Relaxed structures from a DFT study of Si on As's site next to a vacancy of As in GaAs (F-43m)

They can include metastable forms and reference structures, such as a clean host or a free molecule. Learned potentials proposed many of the starting structures, and made any amorphous part.

A periodic cell (As126Ga128Si, charge -2), relaxed in r2SCAN:
255
Lattice="-11.3357 11.3357 11.3357 11.3357 -11.3357 11.3357 11.3357 11.3357 -11.3357" pbc="T T T"
Ga 8.504 11.339 -8.502
As 12.755 7.09 -7.084
As 9.919 9.916 -7.083
As 7.088 12.764 -7.086
Ga 11.341 5.665 -5.664
Ga 8.503 8.49 -5.666
Ga 11.331 11.332 -5.656
As 7.08 9.915 -4.257
As 12.765 4.262 -4.233
As 9.922 7.076 -4.24
As 12.748 9.919 -4.233
As 9.911 12.758 -4.246
Ga 5.654 8.492 -2.852
Ga 11.35 2.83 -2.827
Ga 16.99 2.885 -2.777
Ga 8.49 5.641 -2.846
Ga 14.169 5.686 -2.799
Ga 11.339 8.496 -2.808
Ga 8.494 11.334 -2.835
Ga 5.668 14.199 -2.848
As 4.264 4.165 -1.498
As 4.237 15.666 -1.496
As 12.768 1.428 -1.396
As 18.399 1.432 -1.386
As 9.919 4.242 -1.42
As 1.429 7.067 -1.428
As 7.063 7.063 -1.441
As 12.768 7.101 -1.372
As 4.25 9.919 -1.43
As 9.899 9.912 -1.41
As 7.073 12.764 -1.428
As 15.6 4.332 -1.331
Ga 5.654 5.611 -0.051
Ga 2.847 14.221 -0.051
Ga 11.343 -0.001 0.006
Ga 16.992 0.006 0.026
Ga 2.836 2.81 -0.031
Ga 8.491 2.817 -0.021
Ga 14.172 2.865 0.024
Ga 0.015 5.661 0.004
Ga 11.328 5.667 0.003
Ga 2.841 8.49 -0.011
Ga 8.465 8.489 -0.019
Ga 0.034 11.344 -0.017
Ga 5.66 11.342 -0.011
Ga 11.325 11.322 0.019
Ga 8.494 14.166 0.004
As 12.756 -1.423 1.428
As 18.419 -1.422 1.425
As 4.247 1.395 1.4
As 9.923 1.424 1.415
As 15.583 1.434 1.439
As 1.433 4.23 1.406
As 7.063 4.22 1.402
As 12.769 4.293 1.438
As -1.383 7.08 1.426
As 4.255 7.051 1.39
As 9.852 7.053 1.392
As 1.437 9.916 1.41
As 7.065 9.916 1.411
As 9.896 12.747 1.423
As -1.355 12.779 1.391
As 4.246 12.78 1.39
As 1.436 15.612 1.4
As 1.413 21.251 1.405
As 12.699 9.899 1.458
Ga 5.669 -2.827 2.829
Ga 2.83 -0.01 2.829
Ga 8.504 0 2.831
Ga 14.166 0.005 2.844
Ga 0.007 2.828 2.836
Ga 5.656 2.808 2.828
Ga 11.34 2.858 2.834
Ga 2.844 5.648 2.83
Ga 8.465 5.644 2.827
Ga -2.818 5.691 2.85
Ga 14.185 5.766 2.841
Ga 0.024 8.505 2.846
Ga 5.658 8.485 2.823
Ga 11.264 8.458 2.795
Ga 2.845 11.346 2.824
Ga 8.484 11.329 2.841
Ga -2.765 11.373 2.797
Ga 0.034 14.187 2.825
Ga 5.66 14.181 2.827
Ga 2.845 17.024 2.825
Ga -0.003 19.834 2.827
Ga 16.997 2.866 2.856
As 12.719 7.136 4.237
As -4.197 12.73 4.231
As 7.08 -4.244 4.255
As 4.251 -1.418 4.256
As 9.918 -1.418 4.254
As 15.587 -1.422 4.252
As 1.42 1.406 4.257
As 7.083 1.409 4.256
As 12.749 1.429 4.254
As 4.251 4.229 4.257
As -1.4 4.253 4.258
As 9.906 4.259 4.253
As 15.587 4.301 4.254
As -4.205 7.111 4.28
As 1.44 7.071 4.255
As 7.064 7.071 4.255
As -1.392 9.916 4.254
As 4.251 9.915 4.255
As 9.895 9.917 4.252
As 1.437 12.76 4.254
As 7.065 12.759 4.253
As -1.402 15.578 4.251
As 4.25 15.6 4.251
As -4.245 18.402 4.255
Ga 5.654 -5.65 5.678
Ga 2.829 -2.828 5.68
Ga 8.503 -2.835 5.679
Ga 14.164 -2.846 5.663
Ga 5.67 -0.007 5.685
Ga 11.332 0.007 5.671
Ga 17.005 0.005 5.661
Ga 2.847 2.806 5.687
Ga 8.497 2.834 5.677
Ga -2.84 2.853 5.673
Ga 14.174 2.867 5.651
Ga 0.04 5.641 5.684
Ga 5.661 5.649 5.684
Ga 11.331 5.704 5.655
Ga -2.758 8.458 5.712
Ga 2.848 8.481 5.688
Ga 8.481 8.508 5.662
Ga 0.024 11.324 5.665
Ga 5.658 11.346 5.685
Ga 11.264 11.375 5.711
Ga -2.814 14.135 5.664
Ga 2.841 14.181 5.68
Ga 8.465 14.189 5.681
As 12.719 9.933 7.033
As 7.063 -7.06 7.106
As 9.922 -4.261 7.094
As 15.582 -4.268 7.073
As 4.246 -4.239 7.103
As 7.09 -1.421 7.103
As 12.755 -1.418 7.08
As 4.255 1.396 7.115
As 9.917 1.421 7.096
As 15.59 1.435 7.068
As 1.438 4.22 7.11
As 7.07 4.231 7.108
As -4.265 4.288 7.071
As 12.755 4.287 7.064
As 4.245 7.047 7.123
As -1.35 7.052 7.118
As 9.892 7.088 7.082
As -4.205 9.89 7.058
As 1.44 9.915 7.099
As 7.064 9.915 7.099
As -1.383 12.744 7.089
As 4.255 12.78 7.119
As 9.852 12.778 7.116
As -4.25 15.551 7.062
Ga 14.196 5.81 8.359
Ga -5.691 8.489 8.41
Ga -5.684 14.029 8.36
Ga 11.328 -8.504 8.503
Ga 8.49 -5.655 8.529
Ga 14.169 -5.703 8.484
Ga 5.658 -2.82 8.533
Ga 11.341 -2.837 8.504
Ga 2.835 -0.021 8.548
Ga 8.496 0.007 8.532
Ga 14.18 0.01 8.481
Ga 0.009 2.81 8.528
Ga 11.345 2.859 8.489
Ga -2.825 5.663 8.507
Ga 8.491 5.665 8.504
Ga 0.04 8.486 8.528
Ga 5.661 8.486 8.521
Ga 11.331 8.515 8.466
Ga -2.818 11.32 8.479
Ga 2.844 11.34 8.522
Ga 8.466 11.343 8.526
Ga 5.664 2.812 8.556
Ga 2.856 5.599 8.57
As 9.919 -7.082 9.928
As 9.934 -1.417 9.928
As 12.772 1.434 9.894
As -1.415 4.242 9.928
As 9.916 4.253 9.917
As -4.265 7.099 9.882
As 7.07 7.062 9.939
As 12.755 7.106 9.883
As -7.085 9.916 9.868
As -1.4 9.912 9.917
As 4.251 9.913 9.941
As 9.907 9.917 9.91
As -4.252 12.727 9.886
As 7.086 -4.228 9.954
As 4.262 -1.421 9.965
As 1.415 1.402 9.955
As 7.066 1.382 9.969
As 4.219 4.147 10.023
As 1.438 7.06 9.95
Ga 8.495 2.831 11.339
Ga -5.668 5.682 11.307
Ga 11.345 5.681 11.31
Ga -8.498 8.519 11.303
Ga -2.84 8.497 11.317
Ga 8.497 8.493 11.336
Ga -5.674 11.314 11.304
Ga 8.491 -8.48 11.353
Ga 2.85 -2.817 11.423
Ga 8.522 -2.83 11.371
Ga 0.009 5.642 11.36
Ga 5.664 5.614 11.358
Ga 2.847 8.482 11.364
Ga 5.652 -5.526 11.477
Ga 5.614 0.02 11.463
Ga 2.87 2.629 11.541
As 9.923 -9.916 12.746
As -4.263 4.262 12.742
As -7.081 7.102 12.734
As -1.425 7.08 12.747
As 9.917 7.074 12.749
As -4.248 9.921 12.742
As 7.084 -7.052 12.778
As 7.139 -1.397 12.775
As 1.414 4.215 12.768
As 7.066 4.201 12.787
As 4.255 7.055 12.774
As 4.335 -4.017 12.981
Si 4.191 1.181 12.989
Ga 5.614 2.706 14.149
Ga -0.01 2.815 14.184
Ga 2.835 5.622 14.191
Ga 8.496 5.638 14.162
Ga -2.842 5.669 14.171
Ga -0.004 8.491 14.173
Ga 5.67 8.485 14.177
Ga 2.82 -0.305 14.475
Ga 5.784 -2.393 14.603
As 1.363 1.376 15.606
As -1.437 4.245 15.594
As 4.262 4.205 15.59
As 1.412 7.067 15.587
Ga 2.758 -2.299 16.469
Ga 5.784 -0.433 16.562
Ga 5.645 -5.576 17.016
Ga 2.85 2.747 16.986
Ga 0.003 5.642 17.01
Ga 5.658 5.636 16.989
As 4.155 -4.013 18.183
As 4.335 1.189 18.187
As 1.432 4.206 18.404
Ga 2.85 -0.006 19.739
As 1.433 1.396 21.212
Ga 0.004 0 22.647
